Calculated properties

wurtzite MgTe (space group P6$_3$mc, hexagonal), applied [11-20]–[0001] shear of +4.5%; DFT (PBEsol) (remark: without LO-TO splitting); highest-frequency Γ mode without LO–TO splitting: 261 cm-1
Cs$_2$PbCl$_2$At$_2$ (space group I4/mmm, tetragonal), at p = 1.5 GPa; r2SCAN meta-GGA (remark: without LO-TO splitting); highest-frequency Γ mode without LO–TO splitting: 157 cm-1